Relaxed structures from a DFT study of these cases:
- TiI4 adsorbed on bare Cu(111)
- the reaction TiI4 → TiI3* + I* on bare Cu(111)

They can include metastable forms and reference structures, such as a clean host or a free molecule. Learned potentials proposed many of the starting structures, and made any amorphous part.

A slab (Cu64I4Ti), relaxed in r2SCAN+rVV10 with the first 32 atoms held:
69
Lattice="10.07 0 0 -5.035 8.7209 0 0 0 25" pbc="T T F"
Cu 0 1.454 6
Cu 2.518 1.454 6
Cu 5.035 1.454 6
Cu 7.552 1.454 6
Cu -1.259 3.634 6
Cu 1.259 3.634 6
Cu 3.776 3.634 6
Cu 6.294 3.634 6
Cu -2.518 5.814 6
Cu 0 5.814 6
Cu 2.518 5.814 6
Cu 5.035 5.814 6
Cu -3.776 7.994 6
Cu -1.259 7.994 6
Cu 1.259 7.994 6
Cu 3.776 7.994 6
Cu 1.259 0.727 8.056
Cu 3.776 0.727 8.056
Cu 6.294 0.727 8.056
Cu 8.811 0.727 8.056
Cu 0 2.907 8.056
Cu 2.518 2.907 8.056
Cu 5.035 2.907 8.056
Cu 7.552 2.907 8.056
Cu -1.259 5.087 8.056
Cu 1.259 5.087 8.056
Cu 3.776 5.087 8.056
Cu 6.294 5.087 8.056
Cu -2.518 7.267 8.056
Cu 0 7.267 8.056
Cu 2.518 7.267 8.056
Cu 5.035 7.267 8.056
Cu 0.006 0.009 10.128
Cu 5.036 0.001 10.105
Cu 7.541 0.01 10.116
Cu 1.247 2.187 10.108
Cu 3.774 2.186 10.1
Cu 6.295 2.184 10.105
Cu 8.809 2.151 10.084
Cu 0.031 4.376 10.072
Cu 2.503 4.359 10.118
Cu 5.043 4.368 10.13
Cu 7.516 4.369 10.059
Cu -1.261 6.538 10.111
Cu 1.252 6.547 10.102
Cu 3.779 6.54 10.105
Cu 6.284 6.55 10.096
Cu -2.529 8.718 10.112
Cu -1.264 3.652 11.948
Cu 2.524 1.457 12.135
Cu 5.008 1.457 12.136
Cu 3.763 3.638 12.123
Cu -2.527 5.803 12.124
Cu 2.521 5.821 12.13
Cu -1.262 8.016 12.117
Cu 1.255 8.005 12.142
Cu 3.761 7.997 12.125
Cu 7.546 1.449 12.191
Cu -0.013 1.453 12.195
Cu 1.254 3.64 12.194
Cu 6.289 3.627 12.184
Cu -0.01 5.817 12.183
Cu 5.005 5.822 12.177
Cu -3.781 8.009 12.162
Ti -1.432 4.418 14.183
I -3.562 6.369 14.558
I 6.703 2.438 14.675
I 0.613 2.501 14.662
I 0.391 6.444 14.762

A slab (Cu64I4Ti), relaxed in r2SCAN+rVV10 with the first 32 atoms held:
69
Lattice="10.07 0 0 -5.035 8.7209 0 0 0 25" pbc="T T F"
Cu 0 1.454 6
Cu 2.518 1.454 6
Cu 5.035 1.454 6
Cu 7.552 1.454 6
Cu -1.259 3.634 6
Cu 1.259 3.634 6
Cu 3.776 3.634 6
Cu 6.294 3.634 6
Cu -2.518 5.814 6
Cu 0 5.814 6
Cu 2.518 5.814 6
Cu 5.035 5.814 6
Cu -3.776 7.994 6
Cu -1.259 7.994 6
Cu 1.259 7.994 6
Cu 3.776 7.994 6
Cu 1.259 0.727 8.056
Cu 3.776 0.727 8.056
Cu 6.294 0.727 8.056
Cu 8.811 0.727 8.056
Cu 0 2.907 8.056
Cu 2.518 2.907 8.056
Cu 5.035 2.907 8.056
Cu 7.552 2.907 8.056
Cu -1.259 5.087 8.056
Cu 1.259 5.087 8.056
Cu 3.776 5.087 8.056
Cu 6.294 5.087 8.056
Cu -2.518 7.267 8.056
Cu 0 7.267 8.056
Cu 2.518 7.267 8.056
Cu 5.035 7.267 8.056
Cu 0.002 0.009 10.093
Cu 5.027 0.009 10.095
Cu -1.255 2.178 10.103
Cu 1.245 2.188 10.123
Cu 3.783 2.187 10.124
Cu 6.28 2.179 10.106
Cu 2.513 4.326 10.078
Cu -2.522 4.367 10.095
Cu 0.004 4.364 10.105
Cu 5.024 4.365 10.103
Cu -1.251 6.543 10.122
Cu 6.278 6.544 10.124
Cu 1.221 6.552 10.062
Cu 3.807 6.55 10.059
Cu -2.524 8.719 10.104
Cu 2.514 8.719 10.1
Cu 2.513 5.824 11.939
Cu 2.512 1.454 12.124
Cu 7.547 1.474 12.108
Cu -1.282 3.636 12.127
Cu 6.305 3.635 12.129
Cu -2.522 5.818 12.12
Cu -1.28 8 12.148
Cu 1.254 7.986 12.135
Cu 3.769 7.984 12.124
Cu -0.009 1.464 12.155
Cu 5.03 1.46 12.16
Cu 1.254 3.629 12.193
Cu 3.768 3.626 12.19
Cu -0.008 5.81 12.186
Cu 5.032 5.806 12.185
Cu -3.767 8 12.162
Ti 2.54 6.619 14.169
I 4.57 8.602 14.604
I 0.589 8.65 14.635
I 0.541 4.694 14.676
I 4.509 4.664 14.668

A slab (Cu64I4Ti), relaxed in r2SCAN+rVV10 with the first 32 atoms held:
69
Lattice="10.07 0 0 -5.035 8.7209 0 0 0 25" pbc="T T F"
Cu 0 1.454 6
Cu 2.518 1.454 6
Cu 5.035 1.454 6
Cu 7.552 1.454 6
Cu -1.259 3.634 6
Cu 1.259 3.634 6
Cu 3.776 3.634 6
Cu 6.294 3.634 6
Cu -2.518 5.814 6
Cu 0 5.814 6
Cu 2.518 5.814 6
Cu 5.035 5.814 6
Cu -3.776 7.994 6
Cu -1.259 7.994 6
Cu 1.259 7.994 6
Cu 3.776 7.994 6
Cu 1.259 0.727 8.056
Cu 3.776 0.727 8.056
Cu 6.294 0.727 8.056
Cu 8.811 0.727 8.056
Cu 0 2.907 8.056
Cu 2.518 2.907 8.056
Cu 5.035 2.907 8.056
Cu 7.552 2.907 8.056
Cu -1.259 5.087 8.056
Cu 1.259 5.087 8.056
Cu 3.776 5.087 8.056
Cu 6.294 5.087 8.056
Cu -2.518 7.267 8.056
Cu 0 7.267 8.056
Cu 2.518 7.267 8.056
Cu 5.035 7.267 8.056
Cu 0.007 0.002 10.116
Cu 2.508 -0.001 10.107
Cu 5.023 0.004 10.097
Cu 7.547 0.009 10.098
Cu 1.242 2.181 10.112
Cu 3.773 2.193 10.105
Cu 6.298 2.186 10.127
Cu 8.808 2.172 10.112
Cu 5.034 4.331 10.063
Cu 0.002 4.367 10.102
Cu 2.529 4.366 10.134
Cu 7.53 4.372 10.141
Cu -1.263 6.541 10.119
Cu 1.253 6.538 10.102
Cu -3.755 6.553 10.065
Cu 3.737 6.561 10.057
Cu 5.012 5.816 11.938
Cu 5.024 1.438 12.133
Cu 2.51 1.463 12.114
Cu -1.258 3.64 12.128
Cu 1.248 3.626 12.135
Cu -0.012 5.806 12.146
Cu -1.252 8.009 12.142
Cu 1.229 8.003 12.112
Cu 3.772 7.985 12.125
Cu 0.01 1.471 12.183
Cu 7.542 1.459 12.163
Cu 3.78 3.625 12.2
Cu 6.291 3.634 12.202
Cu -2.519 5.813 12.199
Cu 2.513 5.821 12.189
Cu -3.766 7.981 12.181
Ti 4.464 6.35 14.178
I 8.861 0.458 14.559
I 5.069 3.635 14.682
I -2.937 7.041 14.682
I 1.776 5.83 14.756

A slab (Cu64I4Ti), relaxed in r2SCAN+rVV10 with the first 32 atoms held:
69
Lattice="10.07 0 0 -5.035 8.7209 0 0 0 25" pbc="T T F"
Cu 0 1.454 6
Cu 2.518 1.454 6
Cu 5.035 1.454 6
Cu 7.552 1.454 6
Cu -1.259 3.634 6
Cu 1.259 3.634 6
Cu 3.776 3.634 6
Cu 6.294 3.634 6
Cu -2.518 5.814 6
Cu 0 5.814 6
Cu 2.518 5.814 6
Cu 5.035 5.814 6
Cu -3.776 7.994 6
Cu -1.259 7.994 6
Cu 1.259 7.994 6
Cu 3.776 7.994 6
Cu 1.259 0.727 8.056
Cu 3.776 0.727 8.056
Cu 6.294 0.727 8.056
Cu 8.811 0.727 8.056
Cu 0 2.907 8.056
Cu 2.518 2.907 8.056
Cu 5.035 2.907 8.056
Cu 7.552 2.907 8.056
Cu -1.259 5.087 8.056
Cu 1.259 5.087 8.056
Cu 3.776 5.087 8.056
Cu 6.294 5.087 8.056
Cu -2.518 7.267 8.056
Cu 0 7.267 8.056
Cu 2.518 7.267 8.056
Cu 5.035 7.267 8.056
Cu 2.518 0 10.103
Cu 10.052 0.005 10.112
Cu 1.245 2.194 10.113
Cu 3.769 2.191 10.109
Cu 6.288 2.189 10.107
Cu 8.81 2.18 10.098
Cu 2.512 4.325 10.074
Cu 0.011 4.372 10.14
Cu 5.027 4.367 10.104
Cu 7.541 4.362 10.106
Cu -1.26 6.547 10.105
Cu 6.281 6.54 10.111
Cu 1.227 6.559 10.053
Cu 3.805 6.562 10.075
Cu -0.005 8.718 10.104
Cu 2.513 8.705 10.143
Cu 2.504 5.824 11.926
Cu -0.016 1.464 12.122
Cu 2.505 1.451 12.127
Cu 5.027 1.46 12.104
Cu 7.545 1.469 12.131
Cu -1.275 3.635 12.133
Cu -2.528 5.818 12.106
Cu -3.78 8.008 12.127
Cu 1.256 3.647 12.248
Cu 3.763 3.633 12.172
Cu 6.303 3.627 12.168
Cu -0.014 5.825 12.178
Cu 5.028 5.824 12.175
Cu -1.293 8.012 12.166
Cu 1.243 8 12.185
Cu 3.765 7.99 12.246
Ti 2.528 5.844 14.231
I 4.975 4.411 14.577
I 0.079 7.28 14.59
I 1.175 3.54 14.91
I 3.884 8.15 14.903

A slab (Cu64I4Ti), relaxed in r2SCAN+rVV10 with the first 32 atoms held:
69
Lattice="10.07 0 0 -5.035 8.7209 0 0 0 25" pbc="T T F"
Cu 0 1.454 6
Cu 2.518 1.454 6
Cu 5.035 1.454 6
Cu 7.552 1.454 6
Cu -1.259 3.634 6
Cu 1.259 3.634 6
Cu 3.776 3.634 6
Cu 6.294 3.634 6
Cu -2.518 5.814 6
Cu 0 5.814 6
Cu 2.518 5.814 6
Cu 5.035 5.814 6
Cu -3.776 7.994 6
Cu -1.259 7.994 6
Cu 1.259 7.994 6
Cu 3.776 7.994 6
Cu 1.259 0.727 8.056
Cu 3.776 0.727 8.056
Cu 6.294 0.727 8.056
Cu 8.811 0.727 8.056
Cu 0 2.907 8.056
Cu 2.518 2.907 8.056
Cu 5.035 2.907 8.056
Cu 7.552 2.907 8.056
Cu -1.259 5.087 8.056
Cu 1.259 5.087 8.056
Cu 3.776 5.087 8.056
Cu 6.294 5.087 8.056
Cu -2.518 7.267 8.056
Cu 0 7.267 8.056
Cu 2.518 7.267 8.056
Cu 5.035 7.267 8.056
Cu 0.005 0.011 10.112
Cu 5.035 0.005 10.102
Cu 7.541 0.007 10.1
Cu 3.774 2.144 10.059
Cu -1.255 2.174 10.113
Cu 1.248 2.195 10.115
Cu 6.277 2.195 10.132
Cu 0.001 4.362 10.107
Cu 2.492 4.381 10.065
Cu 5.056 4.382 10.063
Cu 7.538 4.361 10.103
Cu -1.261 6.538 10.099
Cu 1.257 6.545 10.119
Cu 3.774 6.525 10.144
Cu 6.281 6.549 10.126
Cu -2.528 8.719 10.099
Cu 3.778 3.625 11.94
Cu 2.518 1.467 12.124
Cu 7.555 1.46 12.132
Cu -1.271 3.638 12.114
Cu -2.506 5.823 12.131
Cu -0.022 5.825 12.144
Cu -1.259 7.977 12.118
Cu 1.265 8.002 12.141
Cu 3.762 8.004 12.126
Cu -0.031 1.467 12.185
Cu 5.021 1.459 12.192
Cu 1.259 3.661 12.178
Cu 6.296 3.653 12.195
Cu 2.512 5.825 12.199
Cu 5.03 5.822 12.205
Cu -3.783 7.994 12.161
Ti 3.546 2.898 14.181
I 1.398 0.939 14.548
I 5.613 4.761 14.684
I 1.623 4.867 14.683
I 5.317 0.816 14.765

A slab (Cu64I4Ti), relaxed in r2SCAN+rVV10 with the first 32 atoms held:
69
Lattice="10.07 0 0 -5.035 8.7209 0 0 0 25" pbc="T T F"
Cu 0 1.454 6
Cu 2.518 1.454 6
Cu 5.035 1.454 6
Cu 7.552 1.454 6
Cu -1.259 3.634 6
Cu 1.259 3.634 6
Cu 3.776 3.634 6
Cu 6.294 3.634 6
Cu -2.518 5.814 6
Cu 0 5.814 6
Cu 2.518 5.814 6
Cu 5.035 5.814 6
Cu -3.776 7.994 6
Cu -1.259 7.994 6
Cu 1.259 7.994 6
Cu 3.776 7.994 6
Cu 1.259 0.727 8.056
Cu 3.776 0.727 8.056
Cu 6.294 0.727 8.056
Cu 8.811 0.727 8.056
Cu 0 2.907 8.056
Cu 2.518 2.907 8.056
Cu 5.035 2.907 8.056
Cu 7.552 2.907 8.056
Cu -1.259 5.087 8.056
Cu 1.259 5.087 8.056
Cu 3.776 5.087 8.056
Cu 6.294 5.087 8.056
Cu -2.518 7.267 8.056
Cu 0 7.267 8.056
Cu 2.518 7.267 8.056
Cu 5.035 7.267 8.056
Cu -0.006 0.022 10.117
Cu 1.249 2.168 10.099
Cu 3.765 2.195 10.109
Cu 6.294 2.193 10.112
Cu 8.812 2.166 10.103
Cu -0.005 4.381 10.052
Cu 2.528 4.366 10.08
Cu 5.031 4.359 10.133
Cu 7.531 4.365 10.083
Cu -1.277 6.539 10.115
Cu 1.268 6.539 10.114
Cu 3.767 6.543 10.104
Cu 6.292 6.542 10.105
Cu -2.511 8.715 10.111
Cu -0.006 8.705 10.111
Cu 2.503 8.715 10.11
Cu 1.248 3.649 12.041
Cu 2.511 1.446 12.121
Cu 5.028 1.446 12.122
Cu 7.544 1.444 12.122
Cu -1.262 3.647 12.05
Cu -0.007 5.81 12.112
Cu 5.028 5.838 12.121
Cu -3.79 8.006 12.132
Cu 3.776 8.006 12.129
Cu 3.775 3.614 12.188
Cu 6.281 3.613 12.186
Cu -2.558 5.817 12.172
Cu 2.546 5.817 12.174
Cu -1.284 8.008 12.178
Cu 1.272 8.007 12.177
Cu -0.005 1.482 12.276
Ti 0.007 4.095 14.189
I -0.013 7.008 14.544
I 2.817 4.348 14.628
I 7.265 4.321 14.624
I 0.033 1.478 14.971

A slab (Cu64I4Ti, net moment 1.6 μB), relaxed in r2SCAN+rVV10 with the first 32 atoms held:
69
Lattice="10.07 0 0 -5.035 8.7209 0 0 0 25" pbc="T T F"
Cu 0 1.454 6
Cu 2.518 1.454 6
Cu 5.035 1.454 6
Cu 7.552 1.454 6
Cu -1.259 3.634 6
Cu 1.259 3.634 6
Cu 3.776 3.634 6
Cu 6.294 3.634 6
Cu -2.518 5.814 6
Cu 0 5.814 6
Cu 2.518 5.814 6
Cu 5.035 5.814 6
Cu -3.776 7.994 6
Cu -1.259 7.994 6
Cu 1.259 7.994 6
Cu 3.776 7.994 6
Cu 1.259 0.727 8.056
Cu 3.776 0.727 8.056
Cu 6.294 0.727 8.056
Cu 8.811 0.727 8.056
Cu 0 2.907 8.056
Cu 2.518 2.907 8.056
Cu 5.035 2.907 8.056
Cu 7.552 2.907 8.056
Cu -1.259 5.087 8.056
Cu 1.259 5.087 8.056
Cu 3.776 5.087 8.056
Cu 6.294 5.087 8.056
Cu -2.518 7.267 8.056
Cu 0 7.267 8.056
Cu 2.518 7.267 8.056
Cu 5.035 7.267 8.056
Cu 0.006 0.006 10.128
Cu 5.039 0.003 10.111
Cu 7.535 0.005 10.122
Cu 8.807 2.149 10.084
Cu 1.246 2.186 10.107
Cu 3.775 2.184 10.101
Cu 6.296 2.185 10.105
Cu 0.026 4.374 10.078
Cu 2.502 4.358 10.119
Cu 5.043 4.366 10.131
Cu 7.521 4.368 10.07
Cu -1.262 6.544 10.103
Cu 1.253 6.547 10.097
Cu 3.778 6.538 10.107
Cu 6.281 6.549 10.093
Cu -2.531 8.717 10.115
Cu -1.262 3.636 11.967
Cu 2.526 1.46 12.131
Cu 5.012 1.466 12.142
Cu 3.766 3.641 12.123
Cu -2.525 5.807 12.113
Cu 2.518 5.818 12.133
Cu -1.261 8.023 12.123
Cu 3.762 7.996 12.121
Cu -0.008 1.445 12.186
Cu 7.545 1.439 12.185
Cu 1.26 3.637 12.189
Cu 6.295 3.632 12.185
Cu -0.017 5.811 12.158
Cu 5.006 5.822 12.181
Cu -3.776 8.006 12.164
Cu 1.25 7.995 12.158
Ti -1.464 4.484 14.261
I -3.641 6.453 14.528
I 6.638 2.4 14.629
I 0.638 2.523 14.629
I 0.434 6.606 14.668

A slab (Cu64I4Ti, net moment 0.5 μB), relaxed in r2SCAN+rVV10 with the first 32 atoms held:
69
Lattice="10.07 0 0 -5.035 8.7209 0 0 0 25" pbc="T T F"
Cu 0 1.454 6
Cu 2.518 1.454 6
Cu 5.035 1.454 6
Cu 7.552 1.454 6
Cu -1.259 3.634 6
Cu 1.259 3.634 6
Cu 3.776 3.634 6
Cu 6.294 3.634 6
Cu -2.518 5.814 6
Cu 0 5.814 6
Cu 2.518 5.814 6
Cu 5.035 5.814 6
Cu -3.776 7.994 6
Cu -1.259 7.994 6
Cu 1.259 7.994 6
Cu 3.776 7.994 6
Cu 1.259 0.727 8.056
Cu 3.776 0.727 8.056
Cu 6.294 0.727 8.056
Cu 8.811 0.727 8.056
Cu 0 2.907 8.056
Cu 2.518 2.907 8.056
Cu 5.035 2.907 8.056
Cu 7.552 2.907 8.056
Cu -1.259 5.087 8.056
Cu 1.259 5.087 8.056
Cu 3.776 5.087 8.056
Cu 6.294 5.087 8.056
Cu -2.518 7.267 8.056
Cu 0 7.267 8.056
Cu 2.518 7.267 8.056
Cu 5.035 7.267 8.056
Cu 5.031 4.329 10.042
Cu -3.753 6.559 10.042
Cu 3.743 6.558 10.043
Cu 5.03 0.003 10.108
Cu -1.254 2.186 10.103
Cu 1.246 2.188 10.103
Cu 3.772 2.19 10.105
Cu 6.289 2.19 10.108
Cu -0.003 4.354 10.103
Cu 7.549 4.361 10.15
Cu -1.27 6.542 10.108
Cu 1.264 6.541 10.109
Cu -2.527 8.718 10.106
Cu 2.52 8.719 10.109
Cu 10.065 0.003 10.152
Cu 2.51 4.362 10.151
Cu 5.027 5.816 11.893
Cu 5.028 1.447 12.146
Cu 2.524 1.451 12.097
Cu 7.532 1.45 12.099
Cu -0.007 5.833 12.099
Cu -1.257 8.003 12.149
Cu 1.244 8.003 12.149
Cu -0.007 1.433 12.173
Cu 1.273 3.649 12.174
Cu 3.783 3.647 12.188
Cu 6.274 3.649 12.194
Cu -1.285 3.651 12.17
Cu -2.54 5.823 12.186
Cu 2.526 5.824 12.193
Cu -3.786 7.981 12.193
Cu 3.772 7.981 12.191
Ti 5.049 5.831 14.183
I -0.008 2.909 14.407
I 5.074 3.233 14.799
I -2.775 7.148 14.782
I 2.781 7.109 14.792

A slab (Cu64I4Ti), relaxed in r2SCAN+rVV10 with the first 32 atoms held:
69
Lattice="10.07 0 0 -5.035 8.7209 0 0 0 25" pbc="T T F"
Cu 0 1.454 6
Cu 2.518 1.454 6
Cu 5.035 1.454 6
Cu 7.553 1.454 6
Cu -1.259 3.634 6
Cu 1.259 3.634 6
Cu 3.776 3.634 6
Cu 6.294 3.634 6
Cu -2.517 5.814 6
Cu 0 5.814 6
Cu 2.517 5.814 6
Cu 5.035 5.814 6
Cu -3.776 7.994 6
Cu -1.259 7.994 6
Cu 1.259 7.994 6
Cu 3.776 7.994 6
Cu 1.259 0.727 8.056
Cu 3.776 0.727 8.056
Cu 6.294 0.727 8.056
Cu 8.811 0.727 8.056
Cu 0 2.907 8.056
Cu 2.517 2.907 8.056
Cu 5.035 2.907 8.056
Cu 7.552 2.907 8.056
Cu -1.259 5.087 8.056
Cu 1.259 5.087 8.056
Cu 3.776 5.087 8.056
Cu 6.294 5.087 8.056
Cu -2.518 7.267 8.056
Cu 0 7.267 8.056
Cu 2.518 7.267 8.056
Cu 5.035 7.267 8.056
Cu 2.514 0.008 10.098
Cu 10.059 0.007 10.097
Cu -1.265 2.19 10.106
Cu 1.261 2.184 10.128
Cu 3.77 2.173 10.11
Cu 6.278 2.189 10.114
Cu -0.001 4.33 10.064
Cu -2.512 4.358 10.124
Cu 2.493 4.375 10.145
Cu 5.037 4.37 10.111
Cu 3.776 6.536 10.129
Cu 6.285 6.539 10.097
Cu -1.296 6.562 10.056
Cu 1.284 6.555 10.063
Cu 0.006 8.717 10.125
Cu 2.507 8.718 10.105
Cu -0.012 5.82 11.937
Cu -0.013 1.438 12.138
Cu 7.54 1.457 12.118
Cu 3.773 3.635 12.13
Cu -2.51 5.819 12.144
Cu -3.804 8.009 12.106
Cu -1.262 7.985 12.147
Cu 3.782 8.011 12.137
Cu 2.513 1.461 12.166
Cu 5.038 1.467 12.161
Cu -1.248 3.621 12.19
Cu 1.257 3.632 12.206
Cu 6.284 3.619 12.162
Cu 2.52 5.814 12.205
Cu 5.03 5.814 12.172
Cu 1.269 7.987 12.193
Ti -0.703 6.226 14.173
I 3.561 0.221 14.645
I 6.611 5.518 14.627
I -0.028 3.543 14.695
I 1.959 6.986 14.691
